First-principles data

alpha-quartz SiO₂(0001) slab in P3₁21, No. 152, 10.9 Å thick | HSEsol | ionization energy: 9.65 eV; vs lab value: SiO2 (amorphous): ionisation energy = 9.4 eV
tetragonal BaPbMoWO₈ in I4̄, No. 82 | SCAN | hole mass (harmonic mean over directions): 2.841 m_e | energy of mixing from Pb2MoWO8 and Ba2MoWO8 in the I-4 structure: 8.938 meV/atom